First-principles data

[PET-OMat-S (machine-learned potential)] PdAl₅ (space group #140), Ni_Pd center, 1 out of 8: substitution energy = 0.40 eV